Ta-doped ZnO (P63mc, 1.39% of Zn sites substituted, 5.9×10²⁰ cm⁻³), periodic doping, neutral charge state, lattice vectors held at pristine r2SCAN values, 3m symmetry at the dopant, SOC off
functional: LAK on r2SCAN geometries
remark: not checked against measurements; another form is close in energy, and other methods may prefer it
doping shift ΔEv of the lowest-energy component of the split VB edge: -0.301 eV
spectral weight (SW) of the lowest of the levels split from the top of the valence band: 16 %
doping-induced shift of the second-lowest sublevel of the split valence band edge: 0.038 eV
VBM spectral weight (second split component from the bottom): 73 %

post-reaction adduct of the vapor-phase silylation Sn(N(CH3)2)4 + SiH4 → Sn(N(CH3)2)3(SiH3) + HN(CH3)2, total electron spin 0
functional: PBE0-D3(BJ)//ωB97X-D3(BJ)
remark: not checked against measurements
enthalpy minus the summed enthalpies of the isolated reactants, all at 298 K: -63.0 kJ mol⁻¹

alpha-Al2O3, C_O–Zr_Al center, in the q = +1 charge state
functional: DFT-r2SCAN
remark: such values missed their lab check, which had only other elements
initial-state Al 2p core-level binding energy shift relative to the pristine crystal for an atom 2.1 Å from the defect center: 0.08 eV
initial-state Al 2p core-level binding energy shift relative to the pristine crystal for an atom 2.2 Å from the defect center: -0.16 eV
initial-state Al 2p core-level binding energy shift relative to the pristine crystal for an atom 2.7 Å from the defect center: -0.05 eV
initial-state Al 2p core-level binding energy shift relative to the pristine crystal for an atom 3.0 Å from the defect center: 0.48 eV

adsorbed Si3H8 → adsorbed SiH3SiHSiH3 + adsorbed H on Co/Si-terminated CoSi(100) bearing 0.6 iPr-dad ligands per nm², 1.56 nm² cell, iPr-dad: 1,4-diisopropyl-1,4-diazabutadiene
functional: RPBE//rev-vdW-DF2
remark: not checked against measurements; an adsorbate has partly split; an adsorbed state may be short-lived; it may split as it lands
reaction energy for separately adsorbed reactants and products: -0.46 eV

bare Ru(0001) surface, band of the Ru-C stretch of CH bonded to two C and Ru (mixed with the skeletal bend at CH bonded to two C and Ru; the lower in wavenumber of 2 such; 2 modes per cell) at the reacting site after the step RuCp2 → Ru(C5H5)* + C5H5*, 1.0 nm² supercell
functional: rev-vdW-DF2
remark: not checked against measurements; the product may have lower forms
absolute IR intensity A per cell (E-field perpendicular to the surface): 0.0 km/mol

formation of 2 OH_ads from H2O2_ads on the Ir(111) surface initially covered with 1.9 × 10¹⁴ Cp per cm², 1.61 nm² surface supercell
functional: harmonic transition-state theory on RPBE//rev-vdW-DF2
remark: the layer has a lower arrangement that the search missed; the reactant is unbound in this method, so this means little
log10 kf(200 °C) in s⁻¹: 13.0
log10 kf(300 °C) in s⁻¹: 13.1
log10 kf(400 °C) in s⁻¹: 13.1

InP, point defect Rh_In, lowest-energy configuration for each charge state
functional: DFT-r2SCAN
remark: the spin is unsure
minimum principal component of the elastic dipole tensor for q = 0 (positive = expansive): -10.0 eV
middle principal value of the elastic dipole tensor Pij at q = 0 (positive = expands the crystal): -5.4 eV
highest principal component of the elastic dipole tensor, P_max (charge state 0, positive for expansion of the host): -5.4 eV

A-type La2O3, Hf_La–Hf_La center, charge -1, spin 1/2, about C1 symmetry, nucleus: La with 7 O at 2.35 to 3.13 Å, 3.65 Å from the atom with the most spin
functional: PBEsol on HSE06 geometries
remark: this charge is never the stable one; the cell is far too small for this state; the isotropic part lacks core polarization
A_iso(¹³⁹La): 59.5 MHz
anisotropic ¹³⁹La hyperfine coupling constant b (A∥ = a + 2b): 7.83 MHz

reaction Rh(CH2CHCHCH2)(Cp)* → Rh(CH2CHCCH2)(Cp)* + H* on Rh(211) precovered with 1.7 (Cp) per nm², 1.78 nm² surface supercell
functional: optB88-vdW//rev-vdW-DF2
remark: the same calculation in rev-vdW-DF2 missed its lab check on clean surfaces' barriers; the layer rearranges into a higher form than its reference, and a lower one may exist; the search may have missed a lower arrangement of the layer; it binds differently on the clean surface
change in apparent activation energy relative to the clean surface, both measured from the gas phase: 0.75 eV

α-cristobalite SiO2(101) with a single-silanol density of 4.9 nm⁻², band of the Si-O stretch of O bonded to Hf and Si (mixed with the Hf-O stretch of O bonded to Hf and Si; one mode per cell) at the reacting site after the step O-H* + HfCp(NMe2)3 → O-Hf(C5H5)(NMe2)2* + HNMe2, 1.6 nm² supercell
functional: DFT-PBEsol
remark: such values missed their lab check in r2SCAN+rVV10; the product may have lower forms
harm. freq.: 1018 cm-1

monoclinic ZrO2 (space group P21/c), La_Zr–N_O center, charge +3, spin 1/2, on the O site with 3 Zr at a mean 2.09 Å, about C1 symmetry, nucleus: Zr with 7 O at 2.04 to 2.44 Å, 3.41 Å from the atom with the most spin
functional: DFT-HSE06
remark: the isotropic part is numerically unsure by about 3 MHz; the isotropic part lacks core polarization
A(⁹¹Zr) principal value (smallest in magnitude): -5.41 MHz
A(⁹¹Zr) principal value (middle in magnitude): -5.53 MHz
A(⁹¹Zr) principal value (largest in magnitude): -10.2 MHz

hydroxylated wurtzite ZnO(0001) surface with 5.6 OH per nm² in bridge sites, surface Zn atom (bonded to 4 O; 1.3 Å below the adsorbate-free surface's top heavy atom; Zn-O 1.93 to 2.02 Å) beside reacted SiH4 (split into SiH3 (on O) and H (on Zn)), adsorbate coverage of 0.92 per nm²
functional: r2SCAN ΔSCF on r2SCAN+rVV10 geometries
remark: its lab check passed, but had no case like this; the slab has an unscreened polarization field; the slab's own field lowers the top's lines by roughly 0.2 eV against the substrate's; other products may be lower
Zn 2p3/2 binding energy shift relative to the substrate peak: 0.03 eV
initial-state component of the Zn 2p3/2 binding energy shift with respect to the substrate line: -0.16 eV

cristobalite-like GeSe2 (space group I-42d), Au on Ge's site
functional: r2SCAN+rVV10
remark: the spin is unsure
unpaired electron count at charge +2: 1
unpaired electron count at charge +1: 0.0
unpaired electron count at charge 0: 1
unpaired electron count at charge -1: 0.0
unpaired electron count at charge -2: 1
unpaired electron count at charge -3: 0.0

(0001)-oriented β-Si3N4 with 6.0 NH2 and 6.0 NH surface species per nm², band of the bend of CH bonded to two C and Ru (mixed with the C-C stretch of CH bonded to two C and Ru; the 3rd highest in wavenumber of 4 such; 2 modes per cell) at the reacting site after the step N-H* + RuCp2 → N-Ru(C5H5)* + CpH, 1.5 nm² supercell
functional: DFT-PBEsol
remark: such values missed their lab check in r2SCAN+rVV10; the product may have lower forms
intensity-weighted mean harmonic frequency: 974 cm-1

Si-Sn bond oxidation in an aqueous medium with HO2⁻ as the oxidant (SiGeSn represented by a SiH3-SnH3 cluster), 3 additional explicit water molecules, 1 M etchant, stepwise oxidation
functional: ωB97M-V/C-PCM//B3LYP-D4
remark: this method missed its lab check
relative free energy ΔG of the adduct IM1 at 25 °C (separated reactants taken as zero): 9.4 kJ mol⁻¹
Gibbs free energy of the second intermediate (bond cleaved, new group on the central atom) relative to the separated reactants at 25 °C: -25.2 kJ mol⁻¹
TS3 ΔG relative to infinitely separated reactants, Sn-O bond formation and O-O bond cleavage, 25 °C: 13.4 kJ mol⁻¹

BAs (space group F-43m), [110] compression with full transverse and shear relaxation
functional: DFT-r2SCAN
lowest vibrational frequency of a small supercell strained 18% in compression (rigid translations removed, imaginary shown as negative): 3.84 THz

bare CoSi2(111), ending in a Si-Co-Si trilayer, ordered monolayer of the amine C8H19N (R-NH2 → RNH2*, R = octyl), surface density 4.1 molecules per nm², 2 in each cell
functional: rev-vdW-DF2
remark: not checked against measurements
work function Φ of the uncoated substrate: 5.32 eV

AlN(10-10):OH,H (one OH per top Al, one H per top N), etch step *NH + HF(g) → F (on 1 Al) + *NH-H (HF splitting its H-F bond), surface unit cell of 0.93 nm²
functional: RPBE//r2SCAN+rVV10
remark: not checked against measurements; the surface is metastable, as it has a lower form
activation energy from the adsorbed state: 2.08 eV
energy of the transition state relative to the isolated reactants: 1.67 eV
energy barrier for the back reaction: 0.18 eV

NbSi2 (space group P6222), free-standing [0001] NW (diameter 0.48 nm), Nb3Si5 per period, 8 atoms in total
functional: RPBE on rescaled r2SCAN geometries
remark: not checked against measurements; partly reconstructed from the ideal cut
E − E_bulk per atom (0 K, μ of excess atoms set to that of metallic Nb): 1.362 eV per atom
surface energy per nominal area at 0 K (excess atoms referenced to Nb metal): 1.75 J/m2

interstitial oxygen close to the interface between SiO2 and GaN(1-100), in a-SiO2, 0.7 Å from interface 1, bonded to 2 Ga + 1 Si for q = +2 and 1 Ga + 1 Si for q = -2
functional: TASK
remark: one site in one model; the same calculation in HSE06 missed its lab check
Hubbard U of the defect level, U_eff, with q = -1 as the middle charge state: 0.44 eV

amorphous In-Ga-Zn oxide (In:Ga:Zn = 2:1:1), In atom (neighbours O at 2.02, 2.07, 2.08 and 2.27 Å; H at 2.44 Å; nearest metal Zn at 2.97 Å; 2.26 Å from the defect) at an O vacancy with one H 2.0 Å away (charge 0; as H on metal; the missing O was bonded to 1 In, 1 Ga and 1 Zn; the metals nearest to the vacant site are Ga at 1.7 Å, In at 2.3 Å, Zn at 2.6 Å, Zn at 2.9 Å and Ga at 3.4 Å)
functional: LAK on r2SCAN geometries
remark: not checked against measurements; a learned potential made the glass; the isotropic part lacks core polarization; this form is never the stable one in HSE06
isotropic hyperfine interaction with the indium-115 nucleus: 40.0 MHz
¹¹⁵In A-tensor principal value (smallest by absolute value): 17.0 MHz
A_mid(¹¹⁵In) (hyperfine principal value of intermediate magnitude): 20.0 MHz
A_max(¹¹⁵In) (hyperfine principal value of largest magnitude): 83.0 MHz

h-BN (space group P63/mmc), N_B–H_i center, at the measured lattice, charge -2, spin 1/2, about C1 symmetry, nucleus: N with 3 B at 1.43 to 1.47 Å, 3.06 Å from the atom with the most spin
functional: PBEsol on HSE06 geometries
remark: the sign means little, as η is near 1
CQ(¹⁴N): 0.11 MHz

the reaction Al(N(CH3)2)2I* → Al(N(CH3)2)2* + I* on Al/Cu-terminated η2-CuAl(001) (axes b < c < a)
functional: harmonic transition-state theory on RPBE//rev-vdW-DF2
log10 kf(200 °C) in s⁻¹: 6.4
log10 kf(300 °C) in s⁻¹: 7.6
log10 kf(400 °C) in s⁻¹: 8.4
common logarithm of the rate constant of the back reaction in s⁻¹ per site, at 300 °C and unit coverages: 6.8
base-10 logarithm of the reactive sticking coefficient at 300 °C: -0.1

Sn–O bond cleavage in Sn(OH)-OSnOH (a cluster model of SnO) by HCl in aqueous solution, microsolvated by 3 additional H2O, c(preassociated etchant) = 1 mol/L, entering ligand first adds to the metal center
functional: LC-ωPBE-D3(BJ)/SMD//B3LYP-D4
remark: this method missed its lab check; no saddle was found, so a constrained structure stands in for it; includes the metal's uptake of water; the metal may hold too few waters; forms with a further bridge, which can be much lower, were left out
Gibbs energy at 25 °C of the second transition state, where the tin–oxygen bond breaks, referenced to infinitely separated reactants: -107.9 kJ mol⁻¹